When InGa<sub>2</sub>AsSb<sub>2</sub>(0 1 0) (space group Cm) (d<sub>slab</sub> = 8.6 Å) is calculated with HSE06, the ionization potential is 5.0 eV. When a neutral Sn vacancy (VSn) (site 2 of 3) in Sn<sub>3</sub>Ge<sub>5</sub> (space group Pmm2) (supercell size: 32 atoms) is calculated with r²SCAN, the density of states within about 0.4 eV of the Fermi level is 0.207 states/eV per atom. We ran PBEsol on a neutral Cu-on-Al antisite (site 1 of 5) in TiCuAl5 (space group R3m) (28-atom cell) and found that its density of states within about 0.4 eV of the Fermi level is 0.556 states/eV per atom. We ran LDA on a sheet of ZrSnSSe<sub>3</sub> (space group Pmn2<sub>1</sub>) (layer count 1) and found that its theoretical band gap is 0.0 eV. Measurements on Fe3Sn (P63/mmc) find an ordered moment of 2.27 μB (D0_19, for Fe, 77 K). When Fe<sub>3</sub>Sn (space group P6<sub>3</sub>/mmc) is calculated with PBEsol, the density of states within about 0.4 eV of the Fermi level is 0.774 states/eV per atom, the spin polarisation near the Fermi level is -23.62 % and the largest spin moment on one atom is 2.246 μB. When W<sub>2</sub>B<sub>3</sub> (space group Imm2) is calculated with PET-OMAD-S (machine-learned potential), the shear modulus (Hill average) is 189.5 GPa, the Young's modulus (Hill average) is 472.1 GPa, the Poisson's ratio (Hill average) is 0.246, the longitudinal speed of sound in a polycrystal is 6.389 km/s, the transverse speed of sound in a polycrystal is 3.710 km/s and the elastic Debye temperature is 575.6 K. When PbSnTe<sub>2</sub>(11-20) (space group R3m) (d<sub>slab</sub> = 6.6 Å) is calculated with vdW-DF2, the electron affinity is 4.2 eV. When a neutral Mo vacancy (VMo) in Mo<sub>6</sub>PtGa (space group Pm-3) (supercell size: 32 atoms) is calculated with r²SCAN, the mean outward shift of the defect site's first shell of neighbours is -0.020 Å and the largest shift of a host atom is 0.152 Å. We ran vdW-DF-C09 on Pd<sub>4</sub>SeS<sub>7</sub> (space group P3m1) (remark: doubtful: it includes the strain energy of another functional's geometry) and found that its energy of formation is -0.4 eV per atom. We ran HSE06 on a substitutional Cl impurity at the S site (ClS) (next to 3 Cu and 1 Ge) in copper germanium sulfide (space group Imm2) (1 of 15 replaced) and found that its density of states within about 0.4 eV of the Fermi level is 0.086 states/eV per atom. We ran r²SCAN on VPt<sub>3</sub>(1 0 0) (space group P2<sub>1</sub>/m) (d<sub>slab</sub> = 9.4 Å) and found that its surface energy is 2.0 J/m². We ran HSE06 on S substituting for Se in a sheet of Si2Se (1 in 16) and found that its electron affinity is 4.5 eV.